According to r2SCAN + Landauer transport, the 1/2[1 1̄ 1](3 1 0) antiphase boundary in CsCl-type OsAl (remark: this method missed its lab check on pure metals' clean boundaries) has an ASR (area-specific resistance) of 2.22 fΩ m², a mean electron reflectance of 74.3 % and a Landauer G/A of 0.3353 ×10¹⁵ S/m². According to LAK + Landauer transport, the TaN (314̄3) twin boundary (WC type) (remark: the same calculation in r2SCAN missed its lab check on pure metals' clean boundaries; a lower structure may exist; sensitive to the cell, as the crystal has few channels) has an ASR (area-specific resistance) of 90.1 fΩ m², a mean electron reflectance of 69.9 % and a Landauer G/A of 0.007757 ×10¹⁵ S/m².